First-principles data

## amorphous In-Ga-Zn oxide (In:Ga:Zn = 3:1:1), In atom (bonded to 6 O at 2.08 to 2.50 Å), defect-free, quenched sample 6
r2SCAN with semicore states results
remark: such values missed their lab check, which had only other elements; a learned potential made the glass
quadrupole coupling C_Q of ¹¹⁵In: -190 MHz